Computed values

| crystal | case | method | remark | result |
|---|---|---|---|---|
| Si(110) surface with H termination | reaction Si3H8(g) + H* → SiH3* + Si2H6(g) (exchange with a surface group; the molecule's Si atom gives one of its own H atoms to the leaving group, and takes the surface's) at a surface Si atom, surface supercell of 1.25 nm² | r²SCAN+rVV10 | not checked against measurements | activation energy from the adsorbed state 1.78 eV; E_TS relative to separated reactants 1.47 eV; activation energy of the reverse reaction starting from the adsorbed products 1.81 eV; overall energy barrier including desorption (largest rise from any state to a later one) 1.78 eV |
| amorphous Si3N4 with 4.3 F and 4.3 NH per nm² | etch step (*N)SiF3 + H2O(g) → *NH + SiF3(OH)(g) (H2O breaking the last Si-N back bond; once the site has reacted with 2 HF), at the Si that starts bonded to F at 1.57, F at 1.57, F at 1.58 and N at 1.68 Å, whose 1.68 Å bond breaks, 1.16 nm² cell | RPBE//r²SCAN+rVV10 | r2SCAN+rVV10 missed its lab check on barriers; a higher saddle may lie on the way; its edge-sharing tetrahedra may be unusually reactive; one patch of a glass that a learned potential made; one site of one small amorphous model; the reference surface relaxed to a lower form; the surface is metastable, as it has a lower form | activation energy from the adsorbed state 1.29 eV; TS energy relative to isolated reactants 1.08 eV; reverse barrier height measured from the adsorbed product state 1.37 eV |
| OH-terminated SiO2(101) (α-cristobalite, single silanols, 4.9 OH nm⁻²) | etch step (*O)3SiCl + HF(g) → (*O)3SiF + HCl(g) (HF replacing Cl), in-plane cell area of 1.63 nm² | HSE06-D3(BJ)//r²SCAN+rVV10 with a CCSD(T) cluster correction | r2SCAN+rVV10 missed its lab check on barriers; a higher saddle may lie on the way | activation energy from the adsorbed state 2.08 eV; TS energy relative to isolated reactants 1.40 eV; reverse barrier height measured from the adsorbed product state 2.25 eV |
| H-terminated Si0.5Ge0.5(001)-(2×1), pseudomorphically strained to Si (−2.0%) | reaction SiH4(g) + H* → SiH3* + H2(g) (exchange with a surface group; the molecule's Si atom gives one of its own H atoms to the leaving group, and takes the surface's) at a surface Si atom, surface supercell of 2.36 nm² | RPBE//r²SCAN+rVV10 | not checked against measurements; one random arrangement of the alloy | activation energy from the adsorbed state 2.21 eV; E_TS relative to separated reactants 2.38 eV; activation energy of the reverse reaction starting from the adsorbed products 2.31 eV; overall energy barrier including desorption (largest rise from any state to a later one) 2.38 eV |